r2SCAN+rVV10 predicts that LiCaAs [P4/nmm] has a V/N of 20.5 Å³ per atom.